Computed values

- anatase TiO2:Sn (1 Sn_Ti per 8 f.u.), (101) film at +2% biaxial strain, space group Cm: DFT (PBEsol) (remark: not checked against measurements) minimum Γ-point optical phonon wavenumber (24-atom cell, without LO/TO splitting) 41 cm^-1, maximum optical phonon frequency at Γ (24-atom cell, LO–TO splitting neglected) 784 cm^-1
- perovskite (SrTiO3)_8 containing 1 Ti-site Y and 1 O-site F, lowest arrangement found, stress-free, space group P1: DFT (PBEsol) (remark: not checked against measurements) minimum Γ-point optical phonon wavenumber (40-atom cell, without LO/TO splitting) 69 cm^-1, maximum optical phonon frequency at Γ (40-atom cell, LO–TO splitting neglected) 810 cm^-1
- RP-phase Ca2TiO4, stress-free, space group Pbca: DFT (PBEsol) (remark: not checked against measurements) minimum Γ-point optical phonon wavenumber (28-atom cell, without LO/TO splitting) 91 cm^-1, maximum optical phonon frequency at Γ (28-atom cell, LO–TO splitting neglected) 791 cm^-1
- rutile TiO2 with 1 Hf for Ti in 8 formula units, (001) film at +2% biaxial strain, space group P1: DFT (PBEsol) (remark: not checked against measurements) minimum Γ-point optical phonon wavenumber (24-atom cell, without LO/TO splitting) 32 cm^-1, maximum optical phonon frequency at Γ (24-atom cell, LO–TO splitting neglected) 779 cm^-1
- rutile TiO2 with 2 Ti replaced by Nd and 1 oxygen vacancy in a supercell of 16 formula units, lowest arrangement found, stress-free, space group P1: DFT (PBEsol) (remark: not checked against measurements; the rutile cell is partly reconstructed; the rutile cell can't hold a distortion that may lower it) minimum Γ-point optical phonon wavenumber (47-atom cell, without LO/TO splitting) 50 cm^-1, maximum optical phonon frequency at Γ (47-atom cell, LO–TO splitting neglected) 834 cm^-1
- (Al, Li) co-doped anatase TiO2 (1 Al_Ti + 1 Li_i in 8 f.u.), lowest arrangement found, stress-free, space group P222: DFT (PBEsol) (remark: not checked against measurements) minimum Γ-point optical phonon wavenumber (25-atom cell, without LO/TO splitting) 77 cm^-1, maximum optical phonon frequency at Γ (25-atom cell, LO–TO splitting neglected) 804 cm^-1
- Pb-substituted Ruddlesden-Popper Sr2TiO4 (2 Pb on Sr sites per 4 f.u.), lowest arrangement found, stress-free, space group P-1: DFT (PBEsol) (remark: not checked against measurements) minimum Γ-point optical phonon wavenumber (28-atom cell, without LO/TO splitting) 58 cm^-1, maximum optical phonon frequency at Γ (28-atom cell, LO–TO splitting neglected) 801 cm^-1
- rutile-structured TiO2 with Al-for-Ti and F-for-O substitutions (1 and 1, respectively, per 16-f.u. supercell), lowest arrangement found, stress-free, space group Cm: DFT (PBEsol) (remark: not checked against measurements) minimum Γ-point optical phonon wavenumber (48-atom cell, without LO/TO splitting) 57 cm^-1, maximum optical phonon frequency at Γ (48-atom cell, LO–TO splitting neglected) 808 cm^-1
- perovskite-type SrZrO3, (110) film at -2% biaxial strain, space group Pnma: DFT (PBEsol) (remark: not checked against measurements) minimum Γ-point optical phonon wavenumber (20-atom cell, without LO/TO splitting) 97 cm^-1, maximum optical phonon frequency at Γ (20-atom cell, LO–TO splitting neglected) 793 cm^-1
- rutile TiO2 with 2 Ti replaced by Gd and 1 oxygen vacancy in a supercell of 16 formula units, lowest arrangement found, stress-free, space group P1: DFT (PBEsol) (remark: not checked against measurements; the rutile cell is partly reconstructed; the rutile cell can't hold a distortion that may lower it) minimum Γ-point optical phonon wavenumber (47-atom cell, without LO/TO splitting) 43 cm^-1, maximum optical phonon frequency at Γ (47-atom cell, LO–TO splitting neglected) 831 cm^-1
- a (101) superlattice of rutile TiO2 and GeO2, 2 and 1 cation planes in turn, stress-free, space group P21/c: DFT (PBEsol) (remark: not checked against measurements) minimum Γ-point optical phonon wavenumber (36-atom cell, without LO/TO splitting) 115 cm^-1, maximum optical phonon frequency at Γ (36-atom cell, LO–TO splitting neglected) 797 cm^-1
- perovskite-type LaScO3, stress-free, space group Pnma: DFT (PBEsol) (remark: not checked against measurements) minimum Γ-point optical phonon wavenumber (20-atom cell, without LO/TO splitting) 90 cm^-1, maximum optical phonon frequency at Γ (20-atom cell, LO–TO splitting neglected) 660 cm^-1
- perovskite (SrTiO3)_4 containing 1 Sr-site La and 1 Ti-site Al, lowest arrangement found, (001) film at -3% biaxial strain, space group P2: DFT (PBEsol) (remark: not checked against measurements; for one orientation of the dopants) minimum Γ-point optical phonon wavenumber (20-atom cell, without LO/TO splitting) 91 cm^-1, maximum optical phonon frequency at Γ (20-atom cell, LO–TO splitting neglected) 837 cm^-1
- rutile TiO2, (101) film strained 50% of the way to the lattice of RuO2, space group P21/c: DFT (PBEsol) (remark: not checked against measurements) minimum Γ-point optical phonon wavenumber (24-atom cell, without LO/TO splitting) 24 cm^-1, maximum optical phonon frequency at Γ (24-atom cell, LO–TO splitting neglected) 806 cm^-1
- rutile TiO2 with 2 Al for Ti and 1 O vacancy in 8 formula units, lowest arrangement found, (001) film at 0% biaxial strain, space group Cm: DFT (PBEsol) (remark: not checked against measurements) minimum Γ-point optical phonon wavenumber (23-atom cell, without LO/TO splitting) 93 cm^-1, maximum optical phonon frequency at Γ (23-atom cell, LO–TO splitting neglected) 851 cm^-1
- anatase TiO2 with 1 Ge for Ti in 16 formula units, stress-free, space group P-4m2: DFT (PBEsol) (remark: not checked against measurements) minimum Γ-point optical phonon wavenumber (48-atom cell, without LO/TO splitting) 70 cm^-1, maximum optical phonon frequency at Γ (48-atom cell, LO–TO splitting neglected) 811 cm^-1
- Zn-doped anatase TiO2 with 2 Zn substituting for Ti and 2 oxygen vacancies per 8 formula units, lowest arrangement found, stress-free, space group P21: DFT (PBEsol) (remark: not checked against measurements; the anatase cell is probably only metastable; the anatase cell is partly reconstructed) minimum Γ-point optical phonon wavenumber (22-atom cell, without LO/TO splitting) 66 cm^-1, maximum optical phonon frequency at Γ (22-atom cell, LO–TO splitting neglected) 913 cm^-1
- (100)-oriented TiO2/SnO2 superlattice in the rutile structure, 1 and 3 cation planes in turn, stress-free, space group P2: DFT (PBEsol) (remark: not checked against measurements) minimum Γ-point optical phonon wavenumber (24-atom cell, without LO/TO splitting) 100 cm^-1, maximum optical phonon frequency at Γ (24-atom cell, LO–TO splitting neglected) 764 cm^-1
- anatase TiO2 supercell of 8 formula units with 1 Sc and 1 P substituting for Ti, lowest arrangement found, stress-free, space group Cm: DFT (PBEsol) (remark: not checked against measurements) minimum Γ-point optical phonon wavenumber (24-atom cell, without LO/TO splitting) 50 cm^-1, maximum optical phonon frequency at Γ (24-atom cell, LO–TO splitting neglected) 887 cm^-1
- rutile TiO2, (001) film at -1% biaxial strain, space group P42/mnm: DFT (PBEsol) (remark: not checked against measurements) minimum Γ-point optical phonon wavenumber (24-atom cell, without LO/TO splitting) 33 cm^-1, maximum optical phonon frequency at Γ (24-atom cell, LO–TO splitting neglected) 812 cm^-1
- rutile TiO2, (101) film strained 50% of the way to the lattice of SnO2, space group P1: DFT (PBEsol) (remark: not checked against measurements) minimum Γ-point optical phonon wavenumber (24-atom cell, without LO/TO splitting) 24 cm^-1, maximum optical phonon frequency at Γ (24-atom cell, LO–TO splitting neglected) 772 cm^-1
- 8-formula-unit perovskite SrHfO3 cell containing 1 Al and 1 Nb in place of Hf atoms, lowest arrangement found, stress-free, space group P-1: DFT (PBEsol) (remark: not checked against measurements) minimum Γ-point optical phonon wavenumber (40-atom cell, without LO/TO splitting) 36 cm^-1, maximum optical phonon frequency at Γ (40-atom cell, LO–TO splitting neglected) 834 cm^-1
- rutile TiO2 with 2 Ti replaced by Al and 1 oxygen vacancy in a supercell of 16 formula units, lowest arrangement found, (001) film at -1% biaxial strain, space group Cm: DFT (PBEsol) (remark: not checked against measurements; the rutile cell can't hold a distortion that may lower it) minimum Γ-point optical phonon wavenumber (47-atom cell, without LO/TO splitting) 43 cm^-1, maximum optical phonon frequency at Γ (47-atom cell, LO–TO splitting neglected) 892 cm^-1
- anatase TiO2:Te (3 Te_Ti per 8 f.u.), one quasi-random cell, stress-free, space group P1: DFT (PBEsol) (remark: not checked against measurements; the anatase cell is partly reconstructed) minimum Γ-point optical phonon wavenumber (24-atom cell, without LO/TO splitting) 40 cm^-1, maximum optical phonon frequency at Γ (24-atom cell, LO–TO splitting neglected) 852 cm^-1
- Be-alloyed rock-salt MgO containing 4 Be in place of Mg per 16 formula units, one quasi-random cell, (001) film clamped to the lattice of VN, space group P1: DFT (PBEsol) (remark: not checked against measurements) minimum Γ-point optical phonon wavenumber (32-atom cell, without LO/TO splitting) 165 cm^-1, maximum optical phonon frequency at Γ (32-atom cell, LO–TO splitting neglected) 971 cm^-1
- perovskite (SrTiO3)_8 containing 1 Ti-site Mg and 2 Sr-site La, lowest arrangement found, stress-free, space group P1: DFT (PBEsol) (remark: not checked against measurements) minimum Γ-point optical phonon wavenumber (40-atom cell, without LO/TO splitting) 43 cm^-1, maximum optical phonon frequency at Γ (40-atom cell, LO–TO splitting neglected) 798 cm^-1
- (Ba + Ta)-doped rutile TiO2 (8-f.u. cell, Ti sites substituted with 1 Ba and 2 Ta), lowest arrangement found, stress-free, space group Cm: DFT (PBEsol) (remark: not checked against measurements; the rutile cell is probably only metastable; the rutile cell is partly reconstructed) minimum Γ-point optical phonon wavenumber (24-atom cell, without LO/TO splitting) 40 cm^-1, maximum optical phonon frequency at Γ (24-atom cell, LO–TO splitting neglected) 888 cm^-1
- perovskite (SrTiO3)_8 containing 1 Ti-site Sc and 1 O-site F, lowest arrangement found, stress-free, space group Cm: DFT (PBEsol) (remark: not checked against measurements) minimum Γ-point optical phonon wavenumber (40-atom cell, without LO/TO splitting) 34 cm^-1, maximum optical phonon frequency at Γ (40-atom cell, LO–TO splitting neglected) 819 cm^-1
- perovskite (SrTiO3)_4 containing 1 Ti-site Y and 1 O-site F, lowest arrangement found, stress-free, space group P1: DFT (PBEsol) (remark: not checked against measurements) minimum Γ-point optical phonon wavenumber (20-atom cell, without LO/TO splitting) 64 cm^-1, maximum optical phonon frequency at Γ (20-atom cell, LO–TO splitting neglected) 786 cm^-1
- rutile TiO2 with 2 Y for Ti and 1 Mo for Ti in 8 formula units, lowest arrangement found, stress-free, space group Imm2: DFT (PBEsol) (remark: not checked against measurements) minimum Γ-point optical phonon wavenumber (24-atom cell, without LO/TO splitting) 48 cm^-1, maximum optical phonon frequency at Γ (24-atom cell, LO–TO splitting neglected) 898 cm^-1
- rutile TiO2 with 2 Al for Ti and 2 Sb for Ti in 8 formula units, lowest arrangement found, stress-free, space group Cmmm: DFT (PBEsol) (remark: not checked against measurements) minimum Γ-point optical phonon wavenumber (24-atom cell, without LO/TO splitting) 102 cm^-1, maximum optical phonon frequency at Γ (24-atom cell, LO–TO splitting neglected) 785 cm^-1
- perovskite-type KNbO3, (001) film at +2% biaxial strain, space group Amm2: DFT (PBEsol) (remark: not checked against measurements) minimum Γ-point optical phonon wavenumber (20-atom cell, without LO/TO splitting) 94 cm^-1, maximum optical phonon frequency at Γ (20-atom cell, LO–TO splitting neglected) 877 cm^-1